interstitial N2 in a-InGaZnO4 (cooling rate 270 K/ps) (at a site beside a void where it rests at charge 0 as an N2 molecule, with N bonded to In at 2.53 Å, and N bonded to no metal, Fermi level at the conduction band minimum, against N2 gas) was studied in HISS (remark: a learned potential made the glass; not checked against measurements; without dispersion; one site in one model), where its energy required to form the defect in charge state 0 equals 0.53 eV. Within RPBE//rev-vdW-DF2, CH3NHCH2 on Ru(10-11) (remark: the same calculation in rev-vdW-DF2 missed its lab check) is found to have a ΔE_form with CH4, NH3 and H2 gases as the energy reference of 1.92 eV.